Calculated properties

When Ba₃Mn₁₀O₁₇ (R3̄m) is calculated with PBE+U, the maximum spin magnetic moment on a single atom is 4.420 Bohr magnetons.
We ran PBEsol on BaCaTi2O6 (P4/mmm) (+1% uniaxial strain along [001]) and found that its energy relative to the unstrained structure is 1.042 meV per atom and its σ (uniaxial, tension positive) is 2.799 GPa.
We ran HSEsol on a sheet of TiSSe and found that its calculated Eg (direct) is 1.633 eV.
When ordered GaAs₀.₂₅Sb₀.₇₅ (Cmmm) is calculated with r2SCAN, the density is 6.736 g cm⁻³, the average nearest-neighbor distance is 2.887 Å, the lattice parameter a is 6.534 Å, the lattice parameter b is 14.36 Å, the unit-cell parameter c is 3.778 Å and the mean Ga-site bond distance (CN = 13) is 3.254 Å.
We ran MACE-MPA-0 (machine-learned potential) on MnCoPtNi (Pmmm) (-2.25% biaxial strain in the (100) plane) and found that its energy relative to the unstrained structure is 13.41 meV per atom and its mean in-plane stress σ∥ (positive = tensile) is -7.915 GPa.
We ran PBE on CoNiRu₂Si₈ (R3m) (pressurized to 4 GPa) and found that its DOS within ~0.4 eV of EF is 0.348 states/eV per atom.
When Li9P2N (R-3m) (-3% biaxial strain in the (10-10) plane) is calculated with PBEsol (remark: without LO-TO splitting), the highest phonon wavenumber at q = 0 (without LO–TO splitting) is 747 cm⁻¹.
We ran PBE+D3(BJ) on GeSiN2 (P3m1) and found that its volume is 13.2 Å^3/atom.
When NbWO5 (I4mm) is calculated with PBEsol, the volume is 18.3 Å^3/atom.
When HNa₂O₄P (P2₁) (-0.5% uniaxial strain parallel to [010]) is calculated with r2SCAN, the volume is 11.2 Å^3/atom.
We ran vdW-DF2 on Ba₃O₉SnTi₂ (Pmm2) and found that its electron effective mass is 0.64 m_0.
When As₃Cd₄Cu (P6̄m2) is calculated with PBEsol, the volume is 21.5 Å^3/atom.